DFT results

| Formula | Space group | System | Method | Remark | Result |
|---|---|---|---|---|---|
| Fe3MoSi2 | P4/mmm, no. 123 | uniaxial strain ∥ [001]: +0.8% | HSE06 | without LO-TO splitting | maximum zone-center phonon frequency (no LO-TO splitting) 474 cm⁻¹ |
| ordered Ga0.5Al0.5N | Pmc21, no. 26 | -3% equibiaxial strain in (001) | r2SCAN | - | V/N 10 A^3/atom |